First-principles data

At the r²SCAN+rVV10 level, Sr<sub>2</sub>As (R-3m) (remark: the magnetic order is undecided) shows a magnetic moment per atom of 0.27 μ_B/atom.
At the DFT (r2SCAN) level, ZnMnSi<sub>2</sub>O<sub>6</sub> (C2/c) shows a magnetic moment per atom of 0.00 μ_B/atom.
According to DFT (r2SCAN), ScGaO<sub>3</sub> (C2/m) has a magnetic moment per atom of 0.00 μ_B/atom.
According to DFT (r2SCAN), FeAs<sub>4</sub> (P2<sub>1</sub>/c) has a magnetic moment per atom of 0.00 μ_B/atom.
According to DFT (r2SCAN), Ti<sub>4</sub>Ir<sub>3</sub> (I4/mmm) (remark: the magnetic order is undecided) has a magnetic moment per atom of 0.10 μ_B/atom.
According to hybrid DFT (HSE06), HfTi3Sn4O12 (I4mm) has a magnetic moment per atom of 0.00 μ_B/atom.
At the optB86b-vdW level, Rb2PtCl2F4 (I4/mmm, #139) shows a magnetic moment per atom of 0.00 μ_B/atom.
At the r²SCAN+rVV10 level, LiSb4Te7 (P3m1) shows a magnetic moment per atom of 0.00 μ_B/atom.
According to vdW-DF3-opt2, Mg<sub>2</sub>In<sub>2</sub>SeS<sub>4</sub> (P-3m1) has a magnetic moment per atom of 0.00 μ_B/atom.
At the DFT (r2SCAN) level, M'-lutetium tantalate shows a magnetic moment per atom of 0.00 μ_B/atom.
At the hybrid DFT (HSE06) level, distrontium germanide (Sr<sub>2</sub>Ge) (Fm-3m) shows a magnetic moment per atom of 0.00 μ_B/atom.
At the DFT (r2SCAN) level, CdPb<sub>7</sub> (Fm-3m) shows a magnetic moment per atom of 0.00 μ_B/atom.